Q: What does MS0 give for Ge substituting for In (site 2 of 2) in In3AlAs2Sb2 (Amm2) (1 in 12) (remark: doubtful: it includes the strain energy of another functional's geometry)?
A: The substitution energy is 1.0 eV.

Q: What does BLYP give for As replacing Si (As_Si) (next to 3 Ge, 3 Mo, 2 Si and 2 Ta) in Ge4 Mo3 Si4 Ta1 (Pm, #6) (1 out of 8)?
A: The density of electronic states g(E) within roughly 0.4 eV on either side of the Fermi level is 0.183 states/eV per atom.

Q: What does HSE12s give for a (11-20) slab of F6 Pb1 Pd1 (R-3m, #166) (thickness t = 11.0 Å)?
A: The ionization potential (IP) is 10.4 eV.

Q: What does r²SCAN give for Rb2Cd2SSe2 (C2/m)?
A: The E_form is -1.1 eV/atom.

Q: What does GGA-PBEsol give for Al2 Bi1 La1 O6 (Imm2, #44)?
A: The isotropic shear modulus μ (Hill approximation) is 108.5 GPa, the E_VRH is 271.8 GPa and the νH is 0.252.

Task: estimate the rev-vdW-DF2 result for ordered Hf0.5Zr0.5As0.5P0.5 (P63mc, #186).
Answer: density of electronic states g(E) within roughly 0.4 eV on either side of the Fermi level 0.278 states/eV per atom

Q: What does SOGGA give for Rb replacing Ba (Rb_Ba) in Ag2 Ba1 In2 Mg1 (C2/m, #12) (1 out of 4) (remark: doubtful: it includes the strain energy of another functional's geometry)?
A: The substitution energy is 1.3 eV.

Q: What does optB88-vdW give for a (010) slab of C1 Mn2 Sc1 Si2 Y1 (Cm, #8) (thickness t = 3.7 Å)?
A: The density of electronic states g(E) within roughly 0.2 eV on either side of the Fermi level is 0.786 states/eV per atom, the spin polarisation in the vicinity of the Fermi level is -1.22 % and the maximum site-projected spin moment is 2.959 μB.

Task: estimate the PET-OMAD-S (machine-learned potential) result for Cd3 Hg3 S2 Se4 (P1, #1).
Answer: average volume per atom 27 Å³/atom

Task: estimate the optB86b-vdW result for the (001) surface of HfB (Cmcm) (11.2 Å film).
Answer: density of electronic states g(E) within roughly 0.2 eV on either side of the Fermi level 0.594 states/eV per atom

Task: estimate the AM05 result for the neutral H interstitial (H_i) in C2 Zr3 (R-3m, #166) (simulation box of 35 atoms).
Answer: density of electronic states g(E) within roughly 0.4 eV on either side of the Fermi level 0.530 states/eV per atom

Q: What does GGA-PBEsol give for the (001) surface of Ti3MoPt (Cmcm) (4.4 Å film)?
A: The density of electronic states g(E) within roughly 0.2 eV on either side of the Fermi level is 1.065 states/eV per atom.

Task: estimate the GGA-PBEsol result for ScInMnSe3 (Cmcm) (remark: not the ground state).
Answer: compression modulus 31 GPa

Task: estimate the r²SCAN result for a (100) slab of Ga2 O1 Sc4 (I4/mmm, #139) (thickness t = 6.3 Å).
Answer: surface formation energy 1.4 J/m²

Q: What does PET-OMat-S+D3(BJ) (machine-learned potential) give for Au1 N2 Se1 (P-1, #2) (remark: doubtful: it relaxed to a cell whose proportions differ from the given one's by over 8%)?
A: The average volume per atom is 24 Å³/atom.

Q: What does r²SCAN give for the (010) surface of In2S3 (Fddd) (10.7 Å film)?
A: The ⟨dNN⟩ is 2.537 Å, the slab thickness d between the centres of the outermost atoms is 9.204 Å and the minimum distance between any two atoms is 2.473 Å.

Task: estimate the HSE result for the (100) surface of BaIrPdIn2 (P4/nmm) (7.0 Å film).
Answer: vacuum work function 3.6 eV

Task: estimate the GGA-PBEsol result for the (010) surface of RuIrCo3 (Imm2) (5.3 Å film).
Answer: surface formation energy 3.2 J/m²

Task: estimate the rMS-RPBEl result for a (010) slab of Mo2 V1 (P21/m, #11) (thickness t = 10.9 Å) (remark: doubtful: it includes the strain energy of another functional's geometry).
Answer: surface formation energy 3.0 J/m²

Task: estimate the GGA-PBEsol result for Li1 Y3 (P63/mmc, #194).
Answer: calculated density 3.970 g/cm^3, ⟨dNN⟩ 3.385 Å, lattice parameter a 6.941 Å, c lattice constant 5.486 Å, average bond length from Li to its 12 closest atoms 3.428 Å and average bond length from Y to its 12 closest atoms 3.436 Å

Task: estimate the DFT-LDA result for Y7Sc7TeSe13 (R3).
Answer: density of electronic states g(E) within roughly 0.4 eV on either side of the Fermi level 0.583 states/eV per atom

Q: What does HISS give for the (10-11) surface of Nb3N2 (R-3c) (6.5 Å film)?
A: The calculated bandgap energy is 0.0 eV.

Task: estimate the r²SCAN result for a (110) slab of Al5 Co2 Ir2 Ni1 (P2/m, #10) (thickness t = 5.3 Å).
Answer: vacuum work function 4.5 eV

Task: estimate the GGA-PBEsol result for a (110) slab of Hf1 In3 Sc2 (P4/mmm, #123) (thickness t = 8.9 Å).
Answer: vacuum work function 3.8 eV